Computed values

| Compound | Case | Theory | Remark | Relative electronic energy of the pre-reactive complex (separated reactants set to zero) [kJ mol⁻¹] | Adduct-intermediate electronic energy measured from the reactants at infinite separation [kJ mol⁻¹] | Electronic energy change from the separated reactants to the second transition state, in which the Si–H bond is cleaved and H is transferred [kJ mol⁻¹] | ΔE_elec of the product complex vs. separated reactants [kJ mol⁻¹] |
|---|---|---|---|---|---|---|---|
| Si-H cleavage reaction between the F⁻ anion and silicon in aqueous media (cluster model: SiH(SiH3)F-H) | 3 additional explicit water molecules, 1 M etchant, associative mechanism | ωB97M-V/SMD//B3LYP-D4 | this method missed its lab check | -27.5 | -69.5 | 39.2 | -125.9 |